Calculated properties

- amorphous InGaZnO4 of low density (5.53 g/cm³), Zn atom (bonded to 3 O and 1 H; to 4 O without the defect; 1.77 Å from the defect) at an O vacancy holding two H (charge +2; as one H on metal and a hydroxyl; the missing O was bonded to 2 In, 1 Ga and 1 Zn; nearest metals Ga at 1.7 Å, Zn at 2.0 Å, In at 2.6 Å, In at 2.9 Å and Ga at 3.1 Å): r2SCAN (remark: not checked against measurements; a learned potential made the glass; without the cell's charged background, about 0.2 eV higher per unit of positive charge; with the core hole its sign may differ) initial-state zinc 1s core-electron binding energy minus its mean value in the film without defects 0.82 eV, Zn 1s binding energy shift without final-state effects, relative to the same atom in the absence of the defect 0.79 eV